DFT results

Within r2SCAN meta-GGA, tetragonal double perovskite strontium zinc tungstate is found to have a highest polar longitudinal frequency of 751 cm-1.

Ni₅Ba₆O₁₅ [No. 155] was studied in PBEsol+U, where its highest polar longitudinal frequency equals 652 cm-1.

AgMgRhF6 [P-31c] was studied in r2SCAN meta-GGA, where its highest polar longitudinal frequency equals 571 cm-1.

Within r²SCAN+U and HSE06, Ba2U2O7 [Imma] is found to have a highest polar longitudinal frequency of 664 cm-1.

Within r²SCAN and r²SCAN+rVV10, C₆H₆AgClO₄ [No. 63] is found to have a highest polar longitudinal frequency of 3198 cm-1.

Within r²SCAN and r²SCAN+rVV10, CHKN₄O [No. 14] is found to have a highest polar longitudinal frequency of 2928 cm-1.

Within r²SCAN and r²SCAN+rVV10, NbRb₃S₄ [No. 62] is found to have a highest polar longitudinal frequency of 467 cm-1.

Within r²SCAN+rVV10 and HSE06, C₈H₁₀CoN₄O₆S₂ [No. 2] is found to have a highest polar longitudinal frequency of 3522 cm-1.

Within r²SCAN and HSE06, YbMoO4Cl [P-1] is found to have a highest polar longitudinal frequency of 1004 cm-1.

C₁₂H₁₀Br₂FeN₂O₆ [No. 14] was studied in r²SCAN+rVV10 and HSE06, where its highest polar longitudinal frequency equals 3436 cm-1.

Cd2SeS [P-4m2] was studied in r²SCAN and r²SCAN+rVV10, where its highest polar longitudinal frequency equals 284 cm-1.

NaCa4(BO3)3 [Ama2] was studied in r2SCAN meta-GGA, where its highest polar longitudinal frequency equals 1378 cm-1.